DFT results

compound	case	theory	remark	¹⁷O NMR quadrupolar coupling parameter C_Q [MHz]
low-density amorphous InGaZnO₄ (4.75 g/cm³)	O atom (bonded to 1 In and 2 Ga at 1.81 to 2.39 Å), defect-free, quenched sample 2	HSE06 on r2SCAN geometries	such values missed their lab check; a learned potential made the glass	5.64